First-principles data

Within r²SCAN+rVV10//rev-vdW-DF2, AlCl2F* → AlClF* + Cl* on Al/Rh-terminated RhAl(110) (remark: this method puts whole depositions too far uphill) is found to have a reaction energy with each species adsorbed separately of -0.13 eV.
The reaction O-H* + ZnCl2 → O-ZnCl* + HCl (first ligand exchange) on OH-terminated β-Ga2O3(010) with 5.8 terminal OH/nm² plus 5.8 bridging OH/nm² (A = 1.37 nm² per surface cell) was studied in r²SCAN+rVV10 (remark: not checked against measurements), where its E_rxn (separated products vs. separated reactants) equals -0.87 eV, its pre-desorption reaction energy, from separated reactants to adsorbed products equals -1.31 eV and its E_des of the gaseous product equals 0.44 eV.
A freestanding 2.9-nm-thick (110)-oriented thin film of cubic molybdenum (Im-3m) (13 layers of atoms, upper face decorated with ordered hydrogen adatoms at an areal density of 7.1 nm⁻²) was studied in r²SCAN, where its separation of atomic planes 1 and 2 from the top after relaxation equals 2.162 Å, its separation of atomic planes 2 and 3 from the top after relaxation equals 2.241 Å and its separation of atomic planes 3 and 4 from the top after relaxation equals 2.234 Å.
Within rev-vdW-DF2, an adlayer of acac on Ru/Si-terminated CsCl-type RuSi(110) (1.7 nm² cell, acac: acetylacetonate) (remark: not checked against measurements; the surface itself rearranges; a forced packing, past saturation) is found to have an average formation energy per adsorbate at a coverage of 4.7 nm⁻², relative to gas-phase CH4, H2O and H2 of 5.56 eV.
Within PBEsol on r²SCAN+rVV10 geometries, a substrate-free Hf0.5Zr0.5O2 film with a thickness of 8 cation layers, cut parallel to the (110) plane of the polar Pca21 crystal (polar c axis, alternating Hf/Zr planes, 2 × (O → 2 F) per 37 Å² surface cell on each side) (remark: not checked against measurements) is found to have a γ_surf (mean of both faces, relative to the crystal and free HF and H2O at 0 K) of -0.44 J m⁻², an energy above the monoclinic bulk (space group P21/c), with HF and H2O referenced to the free molecules at 0 K of -70.3 meV per cation, an E(parent bulk) − E(monoclinic P21/c bulk) of 55.8 meV per cation, an oxygen-to-fluorine substitution energy of the bare film per O replaced by 2 F (reactant HF, byproduct H2O, negative if favorable) of -2.332 eV and a magnitude of the vacuum potential step across the slab of 0.01 eV.
Within HSE06 on r²SCAN geometries, an O atom (bonded to 3 Ga; 3.94 Å from the defect) at interstitial H (charge -1; as H on metal; nearest metals In at 1.8 Å, Ga at 2.1 Å, In at 2.3 Å, Ga at 3.3 Å and In at 3.4 Å) in amorphous indium gallium oxide with an atomic In:Ga ratio of 1:1 (remark: such values missed their lab check; a learned potential made the glass; usually not the lowest form at this charge) is found to have a ¹⁷O quadrupolar coupling constant C_Q of 5.94 MHz.
Within RPBE ΔSCF on r²SCAN+rVV10 geometries, an In atom (bonded to 3 Ru of the surface) of reacted InCl3 (split into In (on Ru) and 3 × Cl (on Ru)) on 0.25 ML O(hcp)/Ru(0001)-(2×2) (θ = 0.99 nm⁻²) (remark: its lab check passed, but had no case like this; its calibration, in a metal, may not carry over; other products may be lower) is found to have a BE(In 3d5/2) relative to the Fermi edge with single-line experimental calibration of 443.94 eV.
An O atom (bonded to 2 In and 1 Zn; 3.26 Å from the defect) at an O vacancy (charge 0; the missing O was bonded to 1 In, 1 Ga and 2 Zn; nearest metals Ga at 1.6 Å, Zn at 1.9 Å, Zn at 2.5 Å, In at 2.5 Å and Ga at 3.5 Å) in amorphous InGaZnO4 quenched at 3 K/ps was studied in HSE06 on r²SCAN geometries (remark: such values missed their lab check; a learned potential made the glass), where its ¹⁷O quadrupolar coupling constant C_Q equals 5.81 MHz.
the gas-phase reaction Rh(iPr-amd)(chd) + NH3 → Rh(NH2)(chd) + HiPr-amd (chd: 1,3-cyclohexadiene, iPr-amd: N,N'-diisopropylacetamidinato) was studied in r²SCAN-D4//PBE0-D3(BJ) (remark: not checked against measurements), where its reaction enthalpy ΔH_r at T = 298 K equals 103.3 kJ/mol.
As substituting for Si at the coincidence interface of C54 TiSi2(001) with bcc Ta(110) (substituting on the most open Si site, one solute atom per 1.18 nm², matched at 6:15 surface cells, rotated by 10.7°, Ta strained by 1.6% and 0.2%, with a the shortest axis and c the longest) was studied in r²SCAN (remark: not checked against measurements; an idealized interface, with no sites tried inside the Ta), where its E_seg relative to a substitutional site in bulk TiSi2 (negative if bound) equals -0.36 eV.
Within PBEsol on r²SCAN+rVV10 geometries, a free-standing (101) film of 8 cation layers cut from polar orthorhombic (Pca21) HfO2 (polar axis c, with 1 × (O replaced by NH) on each face per 36 Å² cell) (remark: not checked against measurements; it may have no barrier to the lower form; sensitive to the arrangement of H; only metastable) is found to have an E_vac at the face with positive polarisation charge referenced to E_vac at the face with negative polarisation charge of -1.73 eV.
the reaction Co(CO)(NO)* → Co(CO)* + NO* on Co(0001) was studied in rev-vdW-DF2 (remark: this method puts whole depositions too far uphill; a ligand is bound by another atom than usual), where its reaction energy with each species adsorbed separately equals 0.23 eV.